DFT results

RuRh7Pt4 in P-3m1
functional: DFT (r2SCAN)
Bader volume averaged over Ru sites: 13.4 Å^3
Bader volume averaged over Rh sites: 13.7 Å^3
Bader volume averaged over Pt sites: 15.4 Å^3

Ca₂MgRhO₆ in P2₁/c
functional: DFT (r2SCAN)
Bader volume averaged over Ca sites: 11.3 Å^3
Bader volume averaged over Mg sites: 4.4 Å^3
Bader volume averaged over Rh sites: 9.4 Å^3
Bader volume averaged over O sites: 12.9 Å^3

V2RuRh in Amm2
functional: DFT (r2SCAN)
Bader volume averaged over V sites: 9.6 Å^3
Bader volume averaged over Ru sites: 17.3 Å^3
Bader volume averaged over Rh sites: 17.3 Å^3

C₁₅H₁₅AsMoO₃Si in P1̄
functional: r2SCAN+rVV10
Bader volume averaged over Mo sites: 14.3 Å^3
Bader volume averaged over H sites: 6.8 Å^3
Bader volume averaged over Si sites: 4.5 Å^3
Bader volume averaged over C sites: 11.9 Å^3
Bader volume averaged over As sites: 25.6 Å^3
Bader volume averaged over O sites: 19.8 Å^3